DFT results

[r2SCAN+rVV10] α-cristobalite SiO2(101) with 4.9 single silanols per nm², reaction Y-O-H* + SiH3(NiPr2) → Y-O-SiH3* + HNiPr2 (next cycle's ligand exchange; following O-H* + YCp3 → O-Y(C5H5)2* + CpH and then O-Y(C5H5)2* + H2O → O-Y(C5H5)(OH)* + CpH and then O-Y(C5H5)(OH)* + H2O → O-Y(OH)2* + CpH; the grafted Y is bonded to three O and one OH of the surface), 1.63 nm² cell (remark: this method missed its lab check on barriers; a barrierless path may exist; a surface group had already gained or lost an atom, unlike in the equation; the reference surface relaxed to a lower form; the starting fragment isn't quite the equation's): forward barrier from the adsorbed state = 0.55 eV, transition state energy E_TS referenced to the non-interacting reactants = -0.37 eV, E(TS) − E(adsorbed products) = 1.06 eV, maximum rise in energy from any state to a later one on the full reaction and desorption profile = 0.55 eV
[HSE06-D3(BJ)//r2SCAN+rVV10 with a ωB97M-V cluster correction] slab of Ge(111) whose top-layer atoms are each capped with one H, etch step (*Ge)GeHCl2 → *GeH + GeCl2(g) (GeCl2 leaving), 1.25 nm² cell (remark: r2SCAN+rVV10 missed its lab check on barriers): kinetic barrier = 1.79 eV